Computed values

Cs₃RbTlAl₃S₈ [P1̄], substitutional Be impurity at the Al site by the study of a defect (r²SCAN, against HSE06's band edges, with one trapped carrier's self-interaction removed) → formation energy of the dopant with the Fermi level at midgap 0.67 eV